DFT results

According to HSE, Li4NCl (R-3m) has a calculated least direct gap of 3.09 eV, a density of 1.72 g/cm³ and an energy above competing phases of -11 meV/atom.

At the r2SCAN+U level, VCuF8 (P-1) shows a density of 3.34 g/cm³ and an energy above competing phases of 11 meV/atom.

At the r2SCAN+rVV10 level, Cs2SiH2Br4 (P4/mmm) shows a density of 3.51 g/cm³ and a cohesive energy of 3.02 eV/atom.

At the HSE level, alpha-B2O3 (P3_121) shows a calculated least direct gap of 8.71 eV.